Computed values

HSE06 hybrid DFT predicts that Cd5 Hg1 S3 Se2 Te1 in Cm (-2.4% equibiaxial strain in (001)) has a maximum distance from Hg to its first-shell neighbors of 2.642 angstrom and a strain component in the direction normal to (001) of 2.717 %.

SCAN0 predicts that Cd1 Cu4 Hg1 Sn2 Te8 in Amm2 (under 2 GPa pressure) has a calculated E<sub>g</sub> (direct) of 1.141 eV.

rVV10 predicts that Nb2 Se8 Ta1 W1 in Pmm2 has a wavenumber of the lowest-lying optical phonon at the Brillouin zone centre (negative if imaginary) of 17.06 cm^-1.

r2SCAN+rVV10 predicts that Ag1 Cu1 Se6 in C2/m has a formation energy of 0.0 eV per atom.

HSE06 hybrid DFT gives HgAsP in R3m (remark: doubtful: it relaxed to a cell whose proportions differ from the given one's by over 8%) a Hill-averaged shear modulus G<sub>H</sub> of 12.06 GPa, an aggregate Young's modulus Y (VRH) of 29.79 GPa, an elastic modulus C<sub>11</sub> of 92.03 GPa, an elastic modulus C<sub>12</sub> of 15.81 GPa, an elastic modulus C<sub>13</sub> of 2.42 GPa and an elastic modulus C<sub>33</sub> of 12.80 GPa.

DFT (PBEsol) gives Ge1 S4 Sn1 in P-42c (remark: doubtful) an orientationally averaged effective hole mass (harmonic average) of 5.389 m0.

DFT (PBEsol) gives Cd2 Mg1 Te3 in C2 (sheared by +4.5% between the [100] and [010] axes) an energy relative to the unstrained structure of 2.807 meV/atom and a σ<sub>shear</sub> of 0.665 GPa.

r2SCAN meta-GGA predicts that Co3 Mo1 Ru6 in P3m1 (biaxially strained by +3% in the (10-10) plane, cell otherwise fixed) has a density of states N(E) averaged over approximately E<sub>F</sub> ± 0.2 eV of 0.895 states/eV per atom, a spin polarization near E<sub>F</sub> of -19.55 %, a maximum site-projected spin moment of 2.038 μB, an energy relative to the unstrained structure of 40.84 meV/atom and a mean in-plane stress σ<sub>∥</sub> (positive = tensile) of 15.40 GPa.

WC predicts that Fe4 In1 Ti1 in F-43m (+2.4% equibiaxial strain in (111)) (remark: doubtful) has a net spin moment of 1.0 Bohr magnetons per atom.

vdW-DF2 gives S1 Sc2 Se2 in R3m a wavenumber of the lowest-lying optical phonon at the Brillouin zone centre (negative if imaginary) of 62.45 cm^-1.

r2SCAN meta-GGA gives Al1 As5 Ga4 in I-4 (+1.5% equibiaxial strain in (001)) a strain component in the direction normal to (001) of -1.327 %.

HSE06+D3(BJ) predicts that C<sub>34</sub>H<sub>24</sub>Te<sub>2</sub> in C2/c has a formation energy of 0.1 eV per atom.

PET-OMAD-S+D3(BJ) (machine-learned potential) gives Ag1 Cd1 Ga1 Te3 in Cm (Cm ordered phase, 57% dissimilar pairs) a Hill-averaged shear modulus G<sub>H</sub> of 15.19 GPa, an aggregate Young's modulus Y (VRH) of 41.40 GPa, a highest Gamma-point phonon wavenumber of the calculated cell of 232.4 cm^-1, a configurational energy relative to the ordered Cm structure containing 71% unlike pairs of 1.675 meV/atom, a Poisson's ratio from the Hill-averaged bulk and shear moduli of 0.362 and a v<sub>L</sub> (polycrystal) of 3.382 km s⁻¹.

HSE06 hybrid DFT predicts that As1 Ga1 Ni5 in P4/mmm has a density of states N(E) averaged over approximately E<sub>F</sub> ± 0.2 eV of 0.104 states/eV per atom.

r2SCAN+SOC predicts that In1 Mn1 Pt1 Ti1 in F-43m (remark: doubtful) has a net spin moment of 0.7 Bohr magnetons per atom.

DFT (PBEsol) predicts that epsilon-Fe2N-type tungsten hemicarbide has a density of states N(E) averaged over approximately E<sub>F</sub> ± 0.2 eV of 0.568 states/eV per atom.

HSE06 hybrid DFT predicts that Hf1 S8 Sn2 Ti1 in C2/m has a calculated E<sub>g</sub> (direct) of 1.014 eV.

PET-OMat-S (machine-learned potential) predicts that BaBiSeS in R3m has a wavenumber of the lowest-lying optical phonon at the Brillouin zone centre (negative if imaginary) of 40.79 cm^-1.

HSE06 hybrid DFT predicts that Pt8 S7 Se1 in P1 (uniaxially strained by +1.6% along [010], zero transverse strain) has a mean nearest-neighbour (NN) spacing of 2.331 angstrom, a shortest S–X distance (X in the first shell) of 2.306 angstrom and a maximum distance from S to its first-shell neighbors of 2.388 angstrom.

mBJ gives Sr2Sc2O5 in P4/mmm (-3% uniaxial strain along [100], other dimensions held) a calculated E<sub>g</sub> (direct) of 4.106 eV.

DFT (PBEsol) gives Ca1 Fe1 O6 Sb2 in R3 a formation energy of -1.7 eV per atom.

r2SCAN meta-GGA predicts that delafossite silver aluminium oxide in R-3m (ε_[11-20] = -0.75%, uniaxial) (remark: doubtful) has an orientationally averaged effective hole mass (harmonic average) of 1.133 m0.

DFT (PBEsol) predicts that Ag5Sn2 in P-1 (-1.6% biaxial strain in the (010) plane) has a calculated VBM–CBM gap of 0.0 eV.

HSE06 hybrid DFT gives BaSeP2O8 in C2/m a theoretical density of 4.017 g cm⁻³, a mean nearest-neighbour (NN) spacing of 1.668 angstrom, a unit-cell edge length a of 8.165 angstrom, a unit-cell parameter b of 5.227 angstrom, a c lattice constant of 7.896 angstrom and a β (conventional cell) of 94.66 deg.